At the DFT (r2SCAN) level, orthorhombic NaN (sodium nitride) (space group Pnma) shows a volume of 13.7 Å³ per atom.